a shorted capacitor of wurtzite AlN (0001) between Ru(0001) electrodes (8 cation planes thick, hcp Ru strained to fit the film, abrupt single-domain model, with 1/3 N removed for each outermost cation at its top interface) was studied in PBEsol with a finer k-mesh on r2SCAN+rVV10 geometries (remark: not checked against measurements), where its energy difference between the polarities (polarized up minus down) equals 0.33 J/m².

a shorted capacitor of polar (Pca21) ZrO2 (001) between Ti-ended TiN(111) electrodes (8 cation planes thick, rock-salt TiN strained to fit the film, abrupt single-domain model, polarization counted from cubic fluorite, with 1/2 O removed for each outermost cation at its top interface) was studied in spin-polarized r2SCAN+rVV10 on geometries relaxed without spin (remark: not checked against measurements), where its energy difference between the polarities (polarized up minus down) equals -0.01 J/m².

a shorted capacitor of polar (Pca21) Hf0.5Zr0.5O2 (111) between Pt(111) electrodes (6 cation planes thick, ordered alloy, fcc Pt strained to fit the film, abrupt single-domain model, polarization counted from cubic fluorite, with Y in place of all the outermost cations and 1/2 O removed for each outermost cation at its top interface) was studied in PBEsol with a finer k-mesh on r2SCAN+rVV10 geometries (remark: not checked against measurements; an electrode reconstructed), where its energy difference between the polarities (polarized up minus down) equals 0.04 J/m².

Within r2SCAN+rVV10, a short-circuited VN(001)/PbTiO3(001)/VN(001) heterostructure with PbTiO3 in the tetragonal P4mm phase (16 cation planes, TiO2-terminated bottom and PbO-terminated top, rock-salt VN electrodes strained to the film, abrupt single-domain model) (remark: not checked against measurements; the electrode is strained by up to 5.3%) is found to have an energy difference between the polarities (polarized up minus down) of 0.27 J/m².

Within PBEsol with a finer k-mesh on r2SCAN+rVV10 geometries, the Pt(111)/wz-Al0.67Sc0.33N(0001)/Pt(111) heterostructure under short-circuit conditions (8 cation planes thick, ordered alloy with zigzag chains of the rarer cation, fcc Pt strained to fit the film, abrupt single-domain model, with Hf in place of all the outermost cations at its top interface) (remark: not checked against measurements) is found to have an energy difference between the polarities (polarized up minus down) of -0.84 J/m².

Within PBEsol with a finer k-mesh on r2SCAN+rVV10 geometries, the short-circuited W(110)/Pca2_1-ZrO2(001)/W(110) heterostructure (8 cation planes thick, bcc W strained to fit the film, abrupt single-domain model, polarization counted from cubic fluorite, with 1/2 O removed and 1/2 N added for each outermost cation at its top interface) (remark: not checked against measurements) is found to have an energy difference between the polarities (polarized up minus down) of -0.01 J/m².

(0001)-oriented wurtzite Al0.67Sc0.33N between short-circuited titanium-terminated TiN(111) electrodes (8 cation planes thick, ordered alloy with zigzag chains of the rarer cation, rock-salt TiN strained to fit the film, single domain, with Si in place of all the outermost cations at its top interface) was studied in LDA on r2SCAN+rVV10 geometries (remark: not checked against measurements; the electrode is strained by up to 5.6%; an interface reacted), where its energy difference between the polarities (polarized up minus down) equals -1.28 J/m².

the short-circuited Mo(110)/Pca2_1-ZrO2(001)/Mo(110) heterostructure (8 cation planes thick, bcc Mo strained to fit the film, abrupt single-domain model, polarization counted from cubic fluorite, with 1 O removed for each outermost cation at its top interface) was studied in LDA on r2SCAN+rVV10 geometries (remark: not checked against measurements; an energy is sensitive to the k-mesh), where its energy difference between the polarities (polarized up minus down) equals 0.17 J/m².

a ferroelectric o-phase (Pca21) Hf0.5Zr0.5O2 (001) layer between two grounded O-terminated RuO2 (100) contacts (8 cation planes thick, ordered alloy, rutile RuO2 strained to fit the film, abrupt single-domain model, polarization counted from cubic fluorite, with 1 O removed for each outermost cation at its top interface) was studied in PBEsol on r2SCAN+rVV10 geometries (remark: not checked against measurements; an electrode reconstructed; an energy is sensitive to spin), where its energy difference between the polarities (polarized up minus down) equals 0.27 J/m².

Within PBEsol with a finer k-mesh on r2SCAN+rVV10 geometries, the short-circuited Ru(0001)/Pca2_1-ZrO2(111)/Ru(0001) heterostructure (6 cation planes thick, hcp Ru strained to fit the film, abrupt single-domain model, polarization counted from cubic fluorite, with 1/2 O added and 1/2 H added for each outermost cation at its top interface) (remark: not checked against measurements) is found to have an energy difference between the polarities (polarized up minus down) of -0.45 J/m².

the Mo(110)/wz-Al0.67Sc0.33N(0001)/Mo(110) heterostructure under short-circuit conditions (8 cation planes thick, ordered alloy with zigzag chains of the rarer cation, bcc Mo strained to fit the film, abrupt single-domain model, with Sc in place of all the outermost cations at its top interface) was studied in RPBE on r2SCAN+rVV10 geometries (remark: not checked against measurements), where its energy difference between the polarities (polarized up minus down) equals 0.03 J/m².